[RPBE] boundary diffusion of Pd in fcc Ir along the Σ11 (113)[1-10] symmetric tilt boundary (remark: the same calculation in r2SCAN missed its lab check): diffusion activation energy along [1-10], including any defect formation = 2.53 eV, diffusion activation energy along [33-2], including any defect formation = 3.50 eV, activation energy difference relative to bulk diffusion, along the easiest direction = -1.38 eV, Ea,gb(min) − Ea,bulk + ΔE_seg = -1.61 eV
[PBEsol] Co diffusion along the (21-31) twin boundary in hcp Ru (remark: the same calculation in r2SCAN missed its lab check): diffusion activation energy along [-12-1-3], including any defect formation = 2.50 eV, activation energy including any defect formation (in the plane, perpendicular to [-12-1-3]) = 3.05 eV, activation energy difference relative to bulk diffusion, along the easiest direction = -2.69 eV, Ea,gb(min) − Ea,bulk + ΔE_seg = -3.19 eV
[RPBE] diffusion of P in bulk bcc Mo (remark: the same calculation in r2SCAN missed its lab check): activation energy for diffusion (including any defect formation energy) = 3.62 eV
[r²SCAN] W diffusion along the coincidence interface of Mo(001) with TiN(001), matched at 8:9 surface cells, rotated by 45°, TiN strained by -0.7% and -0.7% (remark: this method missed its lab check; an idealized interface): diffusion activation energy along [010], including any defect formation = 2.47 eV, diffusion activation energy along [-100], including any defect formation = 2.47 eV, activation energy difference relative to bulk diffusion, along the easiest direction = -2.25 eV, Ea,gb(min) − Ea,bulk + ΔE_seg = -2.09 eV